Calculated properties

At the r2SCAN+U level, α-KMo2O2(PO4)(P2O7) shows a Pugh ratio (K/G) of 1.60, a longitudinal sound velocity vL of 4.57 km s⁻¹, a shear sound velocity of 2.67 km s⁻¹, a vm of 2.96 km s⁻¹, a Debye characteristic temperature of 364 K and a lower limit of lattice thermal conductivity of 0.94 W m-1 K-1.

According to r2SCAN+rVV10, BaSe2F10 (C2/c) has a Pugh ratio (K/G) of 2.14, a longitudinal sound velocity vL of 3.32 km s⁻¹, a shear sound velocity of 1.78 km s⁻¹, a vm of 1.99 km s⁻¹, a Debye characteristic temperature of 246 K and a lower limit of lattice thermal conductivity of 0.66 W m-1 K-1.

According to r2SCAN, monoclinic samarium sesquioxide has a Pugh ratio (K/G) of 2.39, a longitudinal sound velocity vL of 5.37 km s⁻¹, a shear sound velocity of 2.78 km s⁻¹, a vm of 3.11 km s⁻¹, a Debye characteristic temperature of 376 K and a lower limit of lattice thermal conductivity of 1.0 W m-1 K-1. Measurements on Sm2O3 (phase not stated) find a Debye temperature of 426 K.

At the r2SCAN level, Sc4NiPt2Zn (R-3m) (remark: metallic, and in good metals electrons carry most of the heat) shows a Pugh ratio (K/G) of 3.27, a longitudinal sound velocity vL of 4.60 km s⁻¹, a shear sound velocity of 2.14 km s⁻¹, a vm of 2.41 km s⁻¹, a Debye characteristic temperature of 278 K and a lower limit of lattice thermal conductivity of 0.74 W m-1 K-1.